formula; space group; case; theory; conduction-band effective mass [m_0]
ordered Sr0.5Ca0.5ZrO3; P4/mmm, No. 123; -; LDA; 0.48
alpha-potassium carbonate; -; -; mBJ; 0.68
PbZrO3; Amm2; -; PBEsol; 0.34
Y3CdAlS7; P63; +0.75% biaxial strain in the (0001) plane; PBE; 0.57